Within r2SCAN meta-GGA, a substitutional In impurity at the Ga site paired with the H interstitial (In_Ga–Hᵢ) in β-gallia [C2/m, monoclinic] (defect charge +1, Ga site with CN = 6, host d(Ga–O) = 1.94–2.07 Å) is found to have a Bader charge on a single O atom at 0.9 Å from the defect centre of -1.33 e, a Bader charge on a single O atom at 2.3 Å from the defect centre of -1.31 e, a Bader charge on a single Ga atom at 2.4 Å from the defect centre of 2.00 e, a Bader charge on a single O atom at 2.4 Å from the defect centre of -1.30 e, a Bader charge on a single Ga atom at 2.6 Å from the defect centre of 1.91 e and a Bader charge on a single O atom at 2.7 Å from the defect centre of -1.29 e.

The ligand transfer O* + MoF6 → O-MoF5* + F*, which hands F to a top Hf atom (originally bonded to 5 O) on bare amorphous HfO2 (1.19 nm² cell) was studied in r2SCAN+rVV10 (remark: one patch of a glass that a learned potential made; the saddle may be that of another motion), where its ZPE correction to Ea (from the adsorbed state) equals -0.01 eV and its ZPE correction to ETS (referenced to separated reactants) equals 0.04 eV.

An N atom (bonded to 1 Al at 1.90 Å and 3 Ga at 1.95 to 2.00 Å; 3.1 Å from the defect's centre; 1.6 Å into the Al0.25Ga0.75N from the interface at the N face (000-1) of GaN) at an N vacancy (charge 0; spin moment 1 μB; 1.6 Å into the Al0.25Ga0.75N from the interface at the N face (000-1) of GaN) in a stack of epitaxial Al₀.₂₅Ga₀.₇₅N on GaN(0001) with no misfit strain relaxation was studied in HSE06 ΔSCF (remark: atoms' shifts narrowly missed their lab check; one small model of the interface; the alloy is an ordered stand-in; the mean of any spin-split line; includes this model's interface dipole), where its shift in the nitrogen 1s core-electron binding energy from its mean inside the pristine GaN equals -0.14 eV.

the aqueous cleavage of the Si-Si bond of SiF3-SiH2BH3⁻ (a cluster model of boron-doped silicon) by F⁻ (associative pathway, 3 additional explicit waters, etchant concentration 1 mol/L) was studied in DLPNO-CCSD(T)/CBS//B3LYP-D4 plus ωB97M-V/SMD solvation (remark: this method missed its lab check; the change with temperature is unreliable; continuum solvation is poor at so high a charge; a lower path may exist), where its per-bond log10 TST rate (rate in s⁻¹) for 1 M etchant at T = 80 °C equals -9.7.

diffusion of the pair of substitutional Pd and a vacancy on Ni sites in bulk CsCl-type NiAl was studied in r2SCAN meta-GGA (remark: not checked against measurements), where its migration activation energy equals 2.74 eV.

A substitutional Mo impurity at the Ti site (MoTi) in antiferrodistortive strontium titanium oxide (charge +1, spin 1/2, about C1 symmetry, nucleus: Ti with 6 O at 1.89 to 2.02 Å, 3.92 Å from the atom with the most spin) was studied in r2SCAN on HSE06 geometries (remark: not checked against measurements; some of the distortion may be the host's own), where its nuclear quadrupole coupling constant CQ of ⁴⁷Ti equals 3.72 MHz.

Within r2SCAN molecular dynamics, the recoil ejection of Ge from the surface of O/Ge(100) at a coverage of 3.1 nm⁻² (substrate initially bare with p(2×2) buckled dimers) (kick along the outward normal to the Ge atom, which has 1 Ge-Ge and 3 Ge-O bonds to the surface and is outermost, 1.28 nm² cell at 0 K, one trajectory after a recoil of 4.322 eV, the departing fragment being the kicked atoms with any ligands that hung on them, less any that have broken away) (remark: may be off, as the trajectory didn't conserve energy well) is found to have an E_kin,n of the outgoing fragment at 16.39 fs of 3.30 eV, an E_kin,n of the outgoing fragment at 34.39 fs of 2.08 eV, an E_kin,n of the outgoing fragment at 58.39 fs of 1.40 eV, an E_kin,n of the outgoing fragment at 88.39 fs of 0.97 eV, an E_kin,n of the outgoing fragment at 124.39 fs of 0.64 eV and an E_kin,n of the outgoing fragment at 169.39 fs of 0.36 eV.

Within DFT (PBEsol), randomly placed Ni atoms on W sites in W [Im-3m] (12.0 per 100 lattice sites) is found to have a minimum interatomic distance r_min for Ni-Ni pairs of 2.60 Å, a d_min(Ni–W) of 2.54 Å and a minimum interatomic distance r_min for W-W pairs of 2.61 Å.

an individual Cu atom on the (110) surface of Ag was studied in RPBE (remark: the same calculation in r2SCAN+rVV10 missed its lab check on metal adatoms), where its energy change on adsorbing an isolated atom on the surface (negative if bound) equals -2.401 eV.

the formation of [Pd(C₃H₂O₄)₂]²⁻ from [Pd(C₃H₂O₄)(H₂O)₂] and C₃H₂O₄²⁻ with release of 2 H₂O in aqueous solution (ligand, in any protonation state: malonate) was studied in LC-ωPBE-D3(BJ)/SMD//B3LYP-D4 with no outer waters (remark: the same calculation in ωB97M-V/SMD missed its lab check; the method's mean absolute error on like measurements is 10.4 log units), where its log₁₀ K_bind (25 °C) equals 16.2.

Ca-Sn co-doped wurtzite GaN with 4.17% Ca and 4.17% Sn on the cation sites (zero pressure, one Ga₄₄Ca₂Sn₂N₄₈ SQS, single-domain state) was studied in r2SCAN meta-GGA (remark: the same calculation in r2SCAN+rVV10 missed its lab check), where its d33 equals 3.2 pm/V, its d31 equals -1.6 pm/V, its d15 equals -3.4 pm/V and its d33,f of a substrate-clamped film along the c axis equals 2.30 pm/V.

Within optB88-vdW//rev-vdW-DF2, the reaction SiH2I2* → SiHI2* + H* on Si-terminated PtSi(011) (axes b < a < c) precovered with 3.8 CH3 per nm² (cell cross-section 1.58 nm^2) (remark: the same calculation in rev-vdW-DF2 missed its lab check on clean surfaces' barriers) is found to have an activation energy from the adsorbed reactant of 0.26 eV and a reverse activation energy relative to the separately adsorbed products of 1.55 eV.

Within r2SCAN+rVV10, zinc blende GaN with Be on 25% of the cation sites and Ge on 25% of the cation sites (stress-free, one quasi-random Ga24Be12Ge12N48 cell) (remark: not checked against measurements) is found to have a unit-cell parameter a of 4.350 Å.

A substitutional Li impurity at the Ga site paired with the F interstitial (Li_Ga–Fᵢ) in alpha-gallium(III) nitride (spin-polarized, total moment 1 μB at charge state -2 and 0 μB at charge state -3) was studied in HISS (remark: the pair isn't bound at some charges; such values missed their lab check), where its vertical transition energy for radiative electron capture, initial charge state -2 equals 0.15 eV, its vertical optical ionization energy, electron to the conduction band, initial charge state -3 equals 2.34 eV, its Eem for hole capture at q = -3 (vertical, if radiative) equals 1.72 eV and its vertical valence-band-to-defect transition energy, initial charge -2 equals 3.91 eV.

Within transition-state theory on PBEsol with r2SCAN+rVV10's prefactor, a single S adatom on Cu(100) (remark: the same calculation in r2SCAN+rVV10 missed its lab check on barriers) is found to have a rate constant k_hop(25 °C) per path, easiest direction of 0.00010 s⁻¹, a rate constant k_hop(100 °C) per path, easiest direction of 0.23 s⁻¹, a rate constant k_hop(250 °C) per path, easiest direction of 1500 s⁻¹ and a rate constant k_hop(400 °C) per path, easiest direction of 200000 s⁻¹.

the reaction Al(CH3)3* → Al(CH3)2* + CH3* on Al/Sc-terminated Al3Sc(111) precovered with 8.6 Cl per nm² (1.16 nm² cell) was studied in harmonic transition-state theory on RPBE//rev-vdW-DF2 (remark: the layer rearranges into a higher form than its reference, and a lower one may exist), where its log10 of the site-normalized backward rate constant in s⁻¹ at unit coverages, 300 °C equals -5.0.

An O atom (bonded to 1 In, 1 Ga and 1 Zn at 1.84 to 2.13 Å) in amorphous multicomponent oxide with In, Ga and Zn cations in a mole ratio of 3:2:1 (melt-quench model no. 5, without defects) was studied in r2SCAN meta-GGA (remark: such values missed their lab check; a learned potential made the glass), where its ¹⁷O C_Q equals -4.54 MHz and its asymmetry ηQ of the quadrupole coupling tensor equals 0.61.

Within HSE06 on r2SCAN geometries, cubic BN (F-43m) doped with O on 3.12% of the N sites (2.7×10²¹ cm⁻³) (periodically repeated neutral dopants, lattice constants fixed at the undoped r2SCAN values, no SOC) (remark: not checked against measurements) is found to have a band-unfolding weight on the Fermi surface of 55 %, a relative O weight in the band's Fermi-surface states of 8.6 % and a Fermi-surface band character from the original atom on the dopant site, before substitution of 1.3 %.

Within r2SCAN meta-GGA, C on O's site with added H near the interface of amorphous HfO2 on amorphous In3GaZn2O8 (0.5 Å into the amorphous In3GaZn2O8 from interface 1) (remark: one site in one model; includes a wider rearrangement of the stack; not checked against measurements) is found to have a H binding energy at fixed charge state q = +2 (free-atom reference, positive = bound) of 1.68 eV, a H binding energy at fixed charge state q = +1 (free-atom reference, positive = bound) of 2.98 eV and a H binding energy at fixed charge state q = 0 (free-atom reference, positive = bound) of 3.53 eV.

An O atom (bonded to 2 In and 2 Ga; 2.42 Å from the defect) at an O vacancy (charge +2; the missing O was bonded to 2 Ga and 2 Zn; nearest metals Ga at 2.1 Å, Zn at 2.2 Å, Zn at 2.5 Å, Ga at 2.6 Å and Ga at 3.4 Å) in amorphous In-Ga-Zn oxide (In:Ga:Zn = 1:2:1) was studied in r2SCAN meta-GGA (remark: not checked against measurements; a learned potential made the glass; without the cell's charged background, about 0.2 eV higher per unit of positive charge; with the core hole its sign may differ), where its ΔEB(O 1s, initial state) with respect to the pristine-film O average equals 1.00 eV and its O 1s binding energy shift in the initial-state approximation, relative to the same atom without the defect equals 0.71 eV.

An O atom (in C4H12O4Ti; bonded to C and Ti; O-C 1.40 Å, O-Ti 1.81 Å; one of 2 alike) of reacted Ti(OMe)4 (turned into C4H12ClO4Ti (with Cl from the slab, on Si)) on Cl-covered Si(100)-p(2×1) with all dimers doubly occupied (one Cl per dimer Si) (areal coverage of 0.85 per square nanometer) was studied in r2SCAN on r2SCAN+rVV10 geometries (remark: other products may be lower), where its ground-state Bader charge of O equals -1.13 e, its O Bader charge (core-hole state, incl. hole charge) equals -0.69 e, its gain in QTAIM electron population of the adsorbate due to the core hole (exaggerates the charge transfer) equals 0.20 and its spread of initial-state O 1s binding-energy shifts over like sites (maximum minus minimum) equals 0.23 eV.

the reaction HCOOH* → HCOO* + H* on Ru(10-15) precovered with 8.9 CO per nm² (1.35 nm² cell) was studied in harmonic transition-state theory on RPBE//rev-vdW-DF2 (remark: the search may have missed a lower arrangement of the layer; any barrier to entering the layer is left out), where its log10 γ (reaction probability per gas-phase collision with the surface, no blocking by the layer, 300 °C) equals -13.3.

Within DD-r2SCAN, Li on Zn's site next to N on O's site in InGaZnO4 [P2/m] (with its cations ordered, on the O site with 2 Ga + 2 Zn neighbours at a mean 2.03 Å, net spin 2 μB at charge +2 and 1 μB at charge +1, in a metastable form at charge +1) (remark: one charge is never the lowest (negative U); one vibration describes it poorly; such barriers missed their lab check, and real ones can be far lower) is found to have a classical barrier for electron capture at charge state +2 (configuration-coordinate diagram) of 0.09 eV, a non-radiative electron-capture barrier by Marcus theory, starting from charge state +2 of 0.07 eV and a hole capture barrier from Marcus theory (initial charge state +1) of 0.01 eV.

silver at the coincidence-lattice interface between the (110) face of Mo and the (001) face of TiN (one solute per 0.84 nm² of interface, lattice-matched at 12:10 surface cells with a 26.2° twist, mismatch strain of -1.9% and -4.1% taken up by TiN) was studied in r2SCAN meta-GGA (remark: not checked against measurements; an idealized interface, with no sites tried inside the TiN; the fracture surfaces are metastable), where its E_seg,FS (solute, bulk Mo substitutional site to TiN fracture surface, negative if bound) equals -0.43 eV.